DFT results

DFT (r2SCAN) gives an O atom (bonded to 1 In, 1 Ga and 1 Zn; 3.54 Å from the defect) at interstitial H (charge -1; as a hydroxyl; nearest metals Zn at 2.4 Å, In at 2.7 Å, Zn at 2.8 Å, In at 2.9 Å and In at 2.9 Å) in amorphous InGaZnO4 with a low mass density of 5.24 g cm⁻³ (remark: such values missed their lab check; a learned potential made the glass; it may ionize in a larger cell; metals trap two of the electrons, and in HSE06 such forms are almost never as stable as charge +1) a C_Q(¹⁷O) of 5.38 MHz and an electric-field-gradient (EFG) asymmetry η of 0.87.